We ran HSE on a F–Be defect pair (F_C–Be_Si) in 4H-SiC (most favourable atomic arrangement for each defect charge) (remark: not checked against measurements) and found that its relaxation volume (charge -1, Fermi level at the valence band top) is 2.2 Å³, its relaxation volume (charge -1, Fermi level at the conduction band bottom) is 1.8 Å³, its slope of the formation energy with tensile biaxial strain in the (001) plane (charge -1, Fermi level at the valence band top) is 65 meV/%, its slope of the formation energy with tensile strain under uniaxial stress along [100] (charge -1, Fermi level at the valence band top, minimum over orientations) is -38 meV/% and its slope of the formation energy with tensile strain under uniaxial stress along [100] (charge -1, Fermi level at the valence band top, maximum over orientations) is 153 meV/%. When the etch step CH3F(g) → CH3 (on 1 S) + F (on 1 Zn) (CH3F breaking its C-F bond) on bare zinc-blende ZnS(110) (1.22 nm² cell) is calculated with r²SCAN+rVV10, the Bader charge of the reacting Zn atom at the transition state is 1.08 e, the Bader charge of the reacting S atom at the transition state is -0.82 e, the Bader charge of the reacting C atom at the transition state is 0.14 e and the Bader charge of the reacting F atom at the transition state is -0.68 e. We ran RPBE on a single Sn adatom at an A step (with a square microfacet) of Os(0001) and found that its energy at the step's foot relative to the terrace is -1.050 eV. When a near-interface H_i at the GaN(0001)/Al₂SiO₅ interface (z = 2.8 Å into the a-Al₂SiO₅ from interface 2, GaN N face (0001̄) against amorphous Al₂SiO₅, coordination 1 O (q = +1) and 1 Al (q = -1)) is calculated with TASK (remark: one site in one model; one charge is only metastable; its depth differs with its charge; the same calculation in HSE06 missed its lab check), the transition level above valence band of GaN (+1/0) is 4.78 eV. When the band of the bend of OH bonded to Ga (one mode per cell) at the reacting site before the step O-H* + O-SiMe2(NMe2)* → (O)2SiMe2* + HNMe2 (earlier: SiMe2(NMe2)2 binds at O-H and loses NMe2 as HNMe2) on a-InGaZnO₄ (6.9 OH/nm²) (cell covering 1.2 square nanometres) is calculated with r²SCAN+rVV10 (remark: not checked against measurements; one small patch, and a learned potential made the glass), the infrared intensity (per cell, field normal to the surface) is 12 km/mol. When an O–N defect pair (O_P–N_P) in InP (charge 0, spin 1/2, about Cs symmetry, nucleus: In with 1 N at 2.25 Å and 2 P at 2.63 Å, with the most spin) is calculated with DD-PBE0 on HSE06 geometries, the net spin on the atom (in its Voronoi cell) is 0.292 electrons. When an In atom (bonded to 5 O; 3.86 Å from the defect) at an O vacancy with one H 2.4 Å away (charge -1; as H on metal; the missing O was bonded to 1 In and 2 Ga; the metals nearest to the vacant site are Ga at 1.3 Å, In at 1.9 Å, Ga at 2.2 Å, Ga at 3.6 Å and In at 3.6 Å) in amorphous In-Ga oxide (In:Ga = 1:1) is calculated with LAK on r²SCAN geometries (remark: such values missed their lab check, which had only other elements; a learned potential made the glass; metals trap two of the electrons, and in HSE06 such forms are almost never as stable as charge +1), the quadrupole coupling C_Q of ¹¹⁵In is 220 MHz. When cubic BN (F-43m) doped with Si on 3.12% of the N sites (2.7×10²¹ cm⁻³) (periodic dopant array, charge state q = 0, cell fixed to the undoped r2SCAN lattice, local symmetry 3m, no SOC) is calculated with LAK on r²SCAN geometries (remark: not checked against measurements; another form is close in energy, and other methods may prefer it; one dopant per cell can't show mixed charge states), the number of free carriers per dopant in the host's bands is 0.00. We ran r²SCAN+rVV10//rev-vdW-DF2 on AlBr adsorbed on Al-terminated D023-ZrAl₃(110) (remark: the same calculation in rev-vdW-DF2 missed its lab check on binding energies; some starts fell apart, so it may be short-lived) and found that its harmonic free energy of adsorption at 10 Pa (200 °C) is -1.19 eV, its harmonic free energy of adsorption at 10 Pa (300 °C) is -0.95 eV and its harmonic free energy of adsorption at 10 Pa (400 °C) is -0.72 eV. When a gain peak (mostly the C-H stretch of CH2 bonded to C and N) in the infrared difference spectrum (after less before, reacting groups only, field normal to the surface, 20 cm-1 line width) of the step Hf(NEtMe)4 → Hf(NEtMe)3* + NEtMe* on clean Si(100)-p(2×2) with buckled dimers (cell covering 1.2 square nanometres) is calculated with r²SCAN+rVV10 (remark: not checked against measurements; the product may have lower forms), the infrared intensity gained (per cell, as that of one line of the same height) is 39 km/mol. When a H–Si defect pair (Hᵢ–Si_Ge) in Ge (q = 0, S = 1/2, nearly C_3v, lattice parameters fixed at experimental values) is calculated with r²SCAN on HSE06 geometries (remark: this charge is never the stable one; probably depends on the cell's size), the net spin on all the Ge atoms is 0.78 electrons, the net spin on all the H atoms is 0.08 electrons and the net spin on all the Si atoms is 0.14 electrons. When the band of the Mo-O stretch of O bonded to Mo (one mode per cell) at the reacting site after the step O-H* + O-MoOCl3* → (O)2MoOCl2* + HCl (earlier: MoOCl4 binds at O-H and loses Cl as HCl) on a-SiO₂ (4.1 OH/nm²) (cell covering 1.5 square nanometres) is calculated with GGA-PBEsol (remark: not checked against measurements; one small patch, and a learned potential made the glass; another conformer than in r2SCAN+rVV10; the product may have lower forms), the infrared intensity (per cell, field normal to the surface) is 0.4 km/mol. We ran HSE on a vacancy–In defect pair (V_O–In_Ga) in β-Ga₂O₃ (most favourable atomic arrangement for each defect charge) (remark: not checked against measurements) and found that its change in formation energy at a hydrostatic volume change of -1.5% (charge 0) is 56 meV, its change in formation energy at a hydrostatic volume change of +1.5% (charge 0) is -64 meV, its change in formation energy at -2% biaxial strain in the (001) plane (charge 0) is 3 meV, its change in formation energy at +2% biaxial strain in the (001) plane (charge 0) is -38 meV, its change in formation energy at -1% strain under uniaxial stress along [100] (charge 0) is 42 meV and its change in formation energy at +1% strain under uniaxial stress along [100] (charge 0) is -48 meV. When interstitial S (Sᵢ) diffusion in sinoite (Si₂N₂O) (path: the lowest for long-range travel along one line, charge -2) is calculated with GGA-PBEsol (remark: not checked against measurements), the lowest principal value of the saddle's elastic dipole less the ground state's orientation average (positive if it expands the crystal) is -7.3 eV, the middle principal value of the saddle's elastic dipole less the ground state's orientation average (positive if it expands the crystal) is 1.8 eV and the highest principal value of the saddle's elastic dipole less the ground state's orientation average (positive if it expands the crystal) is 5.1 eV. When the reaction Mo(CH3NCH2)(N(CH3)2)* → Mo(N(CH3)2)* + CH3NCH2* on Si-terminated Mo3Si(110) precovered with 14.8 Si per nm² (1.35 nm² cell) is calculated with rev-vdW-DF2 (remark: this method missed its lab check on clean surfaces' barriers; the surface itself rearranges; the layer has a lower arrangement that the search missed; the saddle has no imaginary mode on a rigid slab), the activation barrier from the adsorbed reactant is 0.54 eV and the reverse activation barrier from the separately adsorbed products is 1.32 eV. We ran HSE on W replacing Bi (W_Bi) in BiSbTe₃ [P2/m, #10] (ordered alloy) (remark: this method missed its lab check) and found that its lowest stable charge is 0.00 e. When the surface reaction CH₃CH₂I_ads → CH₂CH₂I_ads + H_ads on Mo(110) with 5.3 × 10¹⁴ cm⁻² of preadsorbed Br (1.12 nm² of surface per periodic cell) is calculated with optB88-vdW//rev-vdW-DF2 (remark: the same calculation in rev-vdW-DF2 missed its lab check on clean surfaces' barriers; the layer rearranges into a higher form than its reference, and a lower one may exist; any barrier to entering the layer is left out; the saddle is mainly another motion than the bond's breaking; further bonds break past the saddle), the energy of the transition state relative to the gas-phase reactant is -0.63 eV. When an H atom (neighbours Ga at 1.59 Å (which has 3 O), In at 2.16 Å (5 O); nearest O at 2.31 and 2.36 Å) at an O vacancy with one H 2.7 Å away (charge 0; as H on metal; the missing O was bonded to 2 In and 2 Ga; the metals nearest to the vacant site are In at 1.9 Å, Ga at 2.1 Å, In at 2.2 Å, Ga at 2.5 Å and Ga at 3.6 Å) in amorphous In-Ga-O with In:Ga = 2:1 is calculated with LAK on r²SCAN geometries (remark: a learned potential made the glass; this form is never the stable one in HSE06), the net s spin on the atom (in its PAW sphere) is 0.019 electrons. We ran rev-vdW-DF2 on Ir(CH₂CHCH₂) on Ir(111) with 5.8 preadsorbed N atoms per nm² (1.03 nm² of surface per periodic cell) and found that its net Bader charge on the adsorbate is 0.48 e, its work function change on adsorption is -1.10 eV and its highest harmonic wavenumber of the adsorbate is 3103 cm-1. When a Sc–O defect pair (Sc_Al–O_N) in AlN (charge 0, spin 1/2, about C1 symmetry, nucleus: Al with 4 N at 1.87 to 1.90 Å, 5.28 Å from the atom with the most spin) is calculated with PBEsol on HSE06 geometries (remark: the isotropic part lacks core polarization), the isotropic ²⁷Al hyperfine coupling a is 38.8 MHz and the axial ²⁷Al hyperfine coupling b (A∥ = a + 2b) is 1.35 MHz. We ran r²SCAN on P substituting for Cu at the Σ5 (310)[001] symmetric tilt grain boundary in fcc Cu (one P atom per 0.20 nm² of boundary, pulled along its normal at 0 K with the lateral lattice held, 40-site bicrystal 3.6 Å across at its narrowest with boundaries 12 Å apart, strain counted from the clean bicrystal's length) and found that its distance between the Cu-Cu neighbours that the load stretches most (at 0% strain) is 2.81 Å and its radius of the largest void, to the nearest nucleus (at 0% strain) is 2.1 Å. When the ligand transfer Cl* + Ga(CH3)3 → CH3* + GaCl(CH3)2, which hands CH3 to a top Mg atom (originally bonded to 5 Cl) on MgCl₂(101̄4) surface (simulation cell with a 1.56 nm² cross-section parallel to the surface) is calculated with ωB97M-V//r²SCAN+rVV10 (remark: not checked against measurements), the adsorption energy before reaction (negative if bound) is -0.86 eV and the reaction energy (from the separated reactants to the separated products) is 1.14 eV. When one impact of a neutral 5 eV O atom on rearranged form of bare β-Si3N4(0001) (incident along the normal, aimed at a point 0.1 Å from the highest Si atom, on a line that passes 0.10 Å from Si 0.6 Å below the top and 1.66 Å from N at the top, slab at 0 K) is calculated with r²SCAN molecular dynamics (remark: one trajectory, not a mean), the greatest depth of the O (below the host's highest atom, negative above it) is -0.56 Å, the closest approach of the projectile to any N atom is 1.34 Å and the closest approach of the projectile to any Si atom is 1.28 Å. We ran GGA-PBEsol on a 2-atom Bi cluster on monolayer 1T-PtSe2 (lowest form found, unreacted with the surface) (remark: the same calculation in r2SCAN+rVV10 missed its lab check) and found that its binding energy per atom against isolated adatoms (positive if bound) is 0.99 eV, its energy to detach one atom as an isolated adatom is 1.98 eV and its binding energy per atom against free atoms (positive if bound) is 1.87 eV. When a Ga atom (bonded to 4 O; 3.27 Å from the defect) at an O vacancy with one H 2.8 Å away (charge -1; as H on metal; the missing O was bonded to 4 In; the metals nearest to the vacant site are In at 1.7 Å, In at 2.0 Å, In at 2.2 Å, In at 2.4 Å and Ga at 3.4 Å) in amorphous InGaZnO_x (In/Ga/Zn molar ratio 3/2/1) is calculated with LAK on r²SCAN geometries (remark: such values missed their lab check; a learned potential made the glass; it may ionize in a larger cell; metals trap two of the electrons, and in HSE06 such forms are almost never as stable as charge +1), the quadrupole coupling C_Q of ⁷¹Ga is 11.8 MHz. When the reaction Rh(acac)(cod)(g) + 67/6 O3(g) → Rh(s) + 13 CO2(g) + 19/2 H2O(g) (acac: acetylacetonate, cod: 1,5-cyclooctadiene) is calculated with ωB97M-V with measured sublimation enthalpies (remark: this method missed its lab check), the reaction enthalpy at 298 K is -93.72 eV. We ran RPBE on rescaled r²SCAN geometries on interstitial Ar (Arᵢ) in Al₃Ru₂ [I4/mmm, #139] (ground-state site, Ar next to 2 Al and 4 Ru, Al displaced from lattice positions, reference Ar(g)) (remark: not checked against measurements; the small cell strains the interstitial, raising its energy) and found that its solution energy (without zero-point energy) is 11.07 eV and its solution energy (with zero-point energy from r2SCAN) is 11.12 eV. We ran PBE0-D3(BJ)//ωB97X-D3(BJ) on the gas-phase dissociative ionization e⁻ + SiH2(NMe2) → SiH2 + NMe2⁺ (rearranged) + 2 e⁻ (remark: not checked against measurements) and found that its thermochemical threshold energy at 0 K is 8.96 eV. When the Si vacancy (V_Si) in zircon (ZrSiO₄) (total magnetic moment 1 μB for q = -1 and 0 μB for q = -2, metastable configuration at q = -1) is calculated with DD-r²SCAN (remark: one charge is never the lowest (negative U); from an extrapolated curve; such barriers missed their lab check, and real ones can be far lower), the classical capture barrier from the configuration-coordinate curves (hole capture at charge -2) is 0.76 eV. We ran GGA-PBEsol on tetragonal Hf₀.₅Zr₀.₅O₂:Sr,Ta (P42/nmc, 3.12% Sr and 6.25% Ta relative to all cations) (fully relaxed, single Zr₁₅Hf₁₄Ta₂SrO₆₄ SQS) (remark: the same calculation in r2SCAN+rVV10 missed its lab check; the tetragonal cell is distorted, and is tetragonal only on average) and found that its mean static permittivity (at fixed strain) is 33.8, its lowest principal static permittivity (at fixed strain) is 25.4, its middle principal static permittivity (at fixed strain) is 35.5 and its highest principal static permittivity (at fixed strain) is 40.6. When F at a vacancy trap on the N sublattice of VN [P6̄m2, #187] (6 V and 8 N around the F atom, energy to form the vacancy counted, F₂ gas as the F source, removed N placed in a pure N reservoir) is calculated with r²SCAN+rVV10 on rescaled r²SCAN geometries (remark: not checked against measurements), the solution energy (without zero-point energy) is 0.24 eV and the solution energy (with zero-point energy from r2SCAN) is 0.28 eV. We ran B3LYP-D4/C-PCM with no outer waters on [WO₂(H₃SiO₄)₂(OH)]- in aqueous media (distorted trigonal bipyramidal, singlet, ligand bound by 2 O, protonated at O ×6; ligand, in any protonation state: silicate) and found that its O-H bond length of the most positive H is 0.969 Å, its zero-point energy is 300.5 kJ/mol and its coordination number of W is 5.